Ga3InPt2 (space group Pn-3m, cubic)
functional: PET-OMat-S (machine-learned potential)
transverse speed of sound in a polycrystal: 1.473 km/s
elastic Debye temperature: 183.8 K

AlAu4Ti4Tl3 (space group P-43m, cubic)
functional: PET-OMat-S+D3(BJ) (machine-learned potential)
transverse speed of sound in a polycrystal: 1.950 km/s
elastic Debye temperature: 238.6 K

Br2CdCl2Na2 (space group Cmmm, orthorhombic)
functional: PET-OMAD-S (machine-learned potential)
transverse speed of sound in a polycrystal: 1.543 km/s
elastic Debye temperature: 172.0 K

As4Rh4SeTe3 (space group R3, rhombohedral)
functional: r2SCAN
transverse speed of sound in a polycrystal: 3.179 km/s
elastic Debye temperature: 390.4 K